Computed values

The reaction HfCpCl3 → Hf(C5H5)Cl2* + Cl* (HfCpCl3 = trichloro(cyclopentadienyl)hafnium) at a full inhibitor layer of acetylacetone (enol) (bound by Hacac → C5H7O2* + ½ H2; 2.7 per nm²) on clean Cu(111) (1.48 nm² cell) was studied in r2SCAN+rVV10 (remark: the inhibitors move aside, over an unknown barrier), where its transition-state Hf–Cl distance (reacting atoms) equals 3.29 Å, its transition-state Hf–Cu distance (reacting atoms) equals 2.63 Å and its transition-state Cl–Cu distance (reacting atoms) equals 2.46 Å.

The reaction HfCl4 → HfCl3* + Cl* at a full inhibitor layer of trimethylamine (bound by NMe3 → C3H8N* + ½ H2; 3.4 per nm²) on clean W(110) (1.48 nm² cell) was studied in r2SCAN+rVV10 (remark: the inhibitors move aside, over an unknown barrier), where its transition-state Hf–Cl distance (reacting atoms) equals 3.07 Å, its transition-state Hf–W distance (reacting atoms) equals 3.22 Å and its transition-state Cl–W distance (reacting atoms) equals 2.47 Å.

Within r2SCAN+rVV10, the reaction HfCl4 → HfCl3* + Cl* at a full inhibitor layer of pyridine (bound by pyridine → pyridine*; 2.5 per nm²), less one molecule per cell, on clean Ru(0001) (1.57 nm² cell) (remark: an unconfirmed saddle; the inhibitors move aside, over an unknown barrier) is found to have a transition-state Hf–Cl distance (reacting atoms) of 3.01 Å, a transition-state Hf–Ru distance (reacting atoms) of 2.84 Å and a transition-state Cl–Ru distance (reacting atoms) of 2.98 Å.